Calculated properties

DFT (r2SCAN) gives orthorhombic ZrTaTi6Si8 [Pmm2] (pressurized to 12 GPa) a volume of 13.9 Å³/atom.
rigid-ion Morse (force field) gives Zr2GeSiO8 [R3m] a volume of 25.5 Å³/atom.
DFT (r2SCAN) predicts that Pt6TiSi2 [P-6] has a volume of 15.0 Å³/atom.
DFT (PBE) gives HfSi5N8 [I-4] a volume of 10.7 Å³/atom.
rev-vdW-DF2 predicts that trigonal Sn2Pt2S7Se [P3m1] has a volume of 21.0 Å³/atom.
MACE-MPA-0 (machine-learned potential) gives orthorhombic Pb4Ge2Se4TeS [Amm2] a volume of 29.0 Å³/atom.
DFT (PBE) gives HfTi4N5 [Immm] (at 12 GPa) a volume of 9.7 Å³/atom.
PET-MAD-S 1.6 (machine-learned potential) gives monoclinic ordered Sn0.5Ge0.5Te [C2/m] (ordered, space group C2/m) a volume of 29.8 Å³/atom.